{"formula": "Li4NpZrN4", "sg": "#164", "xc": "r2SCAN", "largest atomic magnetic moment [μB]": 2.66, "saturation magnetization [T]": 0.32, "magnetic energy difference ΔE = E_other − E_FM (lowest-energy other order) [meV per magnetic atom]": 0.0}
{"formula": "LiBeN", "sg": "#198", "xc": "r2SCAN", "Debye velocity v_D [km s⁻¹]": 7.18, "maximum speed of sound in any direction [km s⁻¹]": 10.92, "lowest elastic wave velocity along any direction [km s⁻¹]": 5.99, "characteristic acoustic impedance of the polycrystalline material [MRayl]": 22.9, "Cahill minimum thermal conductivity κ_min at 300 K [W/(m·K)]": 1.88}
{"formula": "ThRhAs", "sg": "F-43m", "xc": "HSE06", "theoretical VBM–CBM gap [eV]": 1.2}
{"formula": "MgCdTe2", "sg": "#122", "xc": "HSE06", "theoretical min. direct gap [eV]": 2.39}
{"formula": "LaRu4P12", "sg": "Im-3", "expt.": "band gap = 0 eV (filled skutterudite, a metal, no gap)", "xc": "r2SCAN", "theoretical VBM–CBM gap [eV]": 0.0}
{"formula": "Y2HfWO8", "sg": "C2", "xc": "HSE06", "theoretical min. direct gap [eV]": 4.41}
{"formula": "Lu3Cu4Si4", "sg": "#71", "xc": "r2SCAN", "atomic volume [Å3/atom]": 16}
{"formula": "NaMnSbO4", "sg": "#74", "xc": "r2SCAN+U", "total magnetic moment per atom [Bohr magnetons per atom]": 0.0}
{"formula": "KTl2(CO3)Cl", "sg": "#194", "xc": "HSE06", "theoretical VBM–CBM gap [eV]": 3.8}
{"formula": "U5ON3", "sg": "P21/m", "xc": "r2SCAN", "volumetric mass density [g/cm³]": 15.39, "crystal binding energy relative to isolated atoms [eV atom⁻¹]": 6.51, "DOS(E_F) [per eV per atom]": 1.03}
{"formula": "Ca3InGeI5", "sg": "#156", "xc": "optB86b-vdW", "remark": "the crystal is unstable", "iodine loss energy referenced to the elemental solid [eV per I atom]": 0.75}
{"formula": "Ag4PbSnTe4", "sg": "#164", "xc": "HSEsol", "theoretical VBM–CBM gap [eV]": 0.9}